DFT results

crystal  symmetry  system  lab value  functional  remark  result
PdMg2  I4/mcm  (101) surface plane, 10.5 Å film  -  r2SCAN+SOC  -  electronic DOS in a window of about ±0.2 eV centered on the Fermi energy 0.411 states/eV per atom
ZnTiF6 (zinc hexafluorotitanate)  Fm-3m  neutral missing Zn atom (V_{Zn}), 32-atom cell  -  GGA-PBEsol  -  total magnetization of the cell 2 μ_B; maximum atom-resolved spin moment 0.185 μ_B
MnFe2Ni  R-3m  (11-20) surface, 7.3 Å film  -  r²SCAN  -  net magnetic moment μ 2.61 μB/atom
Mg3Ag7Ga2  I4/mmm  neutral Mg vacancy (12-fold site), 24-atom cell  -  r²SCAN  -  electronic DOS in a window of about ±0.4 eV centered on the Fermi energy 0.276 states/eV per atom
InCa4Sb  P4/mmm  Cd incorporated on the Sb sublattice (Cd_{Sb}), 1 in 4  -  r2SCAN-L  -  substitution energy E_sub 3.02 eV
ordered Mg0.5Zn0.5Ni2  F-43m  neutral Ni-on-Zn antisite defect (Ni_{Zn}), 24-atom cell  -  SCAN+rVV10  -  electronic DOS in a window of about ±0.4 eV centered on the Fermi energy 0.986 states/eV per atom
AlCu2BS4  I-4  (100) surface plane, 5.1 Å film  -  MS1  doubtful: the cells may differ in a second way, such as a distortion that only some of them made, so their differences needn't come from the stated change  calculated minimum direct band gap 1.880 eV
SnAgYTe3  P21/m  -  -  GGA-PBEsol  -  ΔEf -0.68 eV/atom
AlCo3Nb2  P63/mmc  (10-10) surface plane, 4.2 Å film  -  GGA-PBEsol  -  specific surface energy 3.05 J/m²
Zn3CdSe4  Amm2  -  -  GGA-PBEsol  -  atomic volume 25.0 Å³/atom
BiGa4In  P6/mmm  (11-20) surface plane, 7.1 Å film  -  GGA-PBEsol  -  specific surface energy 0.45 J/m²
Mg2Au2Ag3  C2/m  -  -  MACE-MPA-0 (machine-learned potential)  -  atomic volume 18.1 Å³/atom
Fe3MnSi4  R3  Ga incorporated on the Si sublattice (Ga_{Si}) (next to 6 Fe, 1 Mn and 6 Si), 1 in 16  -  GGA-PBEsol  -  electronic DOS in a window of about ±0.4 eV centered on the Fermi energy 0.875 states/eV per atom; spin polarization P close to the Fermi level -10.32 %; total magnetization of the cell 4.754 μ_B; maximum atom-resolved spin moment 0.658 μ_B
Sn2Pd4La  P42/mnm  (100) surface plane, 4.0 Å film  -  MACE-MPA-0 (machine-learned potential)  -  specific surface energy 1.17 J/m²
Ba3CaMg  Cmcm  (001) surface, 12.5 Å film  -  HSE06  -  electronic DOS in a window of about ±0.2 eV centered on the Fermi energy 1.206 states/eV per atom
Pb3SSeTe  P3m1  neutral Te vacancy (site 2 of 2), 36-atom cell, from the pure elements  -  HSE06  doubtful: it includes the strain energy of another functional's geometry  E_f 2.06 eV
NaKGe2As2  P3m1  (11-20) surface plane, 5.7 Å film  -  PBEsol+D3(BJ)  -  electron affinity 2.54 eV
PbZr2Sr3O9  P-3m1  -  -  HSE06  -  atomic volume 14.4 Å³/atom
fcc palladium  -  (311) surface plane, 8.2 Å film  Pd (fcc, Fm-3m): mean surface energy = 2.1 J/m²  r2SCAN+SOC  doubtful: it includes the strain energy of another functional's geometry  specific surface energy 1.82 J/m²
MoNiCu  P-6m2  -  -  LDA  -  electronic DOS in a window of about ±0.4 eV centered on the Fermi energy 0.475 states/eV per atom
Al3MoW2N6  P3m1  neutral missing N atom (V_{N}) (site 4 of 6), 48-atom cell  -  r²SCAN  doubtful  total magnetization of the cell 2.897 μ_B
ZnRh  -  (110)-oriented slab, about 10 Å thick, with Ag for the outermost Rh  -  r²SCAN  -  electronic DOS in a window of about ±0.2 eV centered on the Fermi energy 0.410 states/eV per atom
NbTiC2  P4/mmm  (110) surface plane, 4.4 Å film  -  GGA-PBEsol  -  work function φ 3.64 eV
YSbS3  P21/m  -  -  PET-OMAD-S (machine-learned potential)  without LO-TO splitting  highest Γ-point phonon frequency 326 cm^-1